Computed values

* PdAg4Au5 (space group P4/mmm): DFT-r2SCAN 4d-projected electron count per Pd site in the occupied bands 9.5, occupied Pd 4d band center relative to the Fermi level -2.13 eV, 4d-projected electron count per Ag site in the occupied bands 9.9, occupied Ag 4d band center relative to the Fermi level -4.62 eV, 5d-projected electron count per Au site in the occupied bands 9.8, occupied Au 5d band center relative to the Fermi level -4.28 eV
* Ga3 La1 (space group P6₃/mmc): DFT-r2SCAN La 5d partial density of states at the Fermi level per eV per La atom 0.42, La 4f partial density of states at the Fermi level per eV per La atom 0.077, Ga 4s partial density of states at the Fermi level per eV per Ga atom 0.025, Ga 4p partial density of states at the Fermi level per eV per Ga atom 0.20
* Ge3 Ir6 La1 Si1 (space group P6̄m2): DFT-r2SCAN 5d-projected electron count per La site in the occupied bands 2.3, occupied La 5d band center relative to the Fermi level -3.42 eV, 4f-projected electron count per La site in the occupied bands 0.2, occupied La 4f band center relative to the Fermi level -2.15 eV, 5d-projected electron count per Ir site in the occupied bands 8.0, occupied Ir 5d band center relative to the Fermi level -3.29 eV
* Y6RhAl2 (space group P-62m): DFT-r2SCAN bulk modulus 58 GPa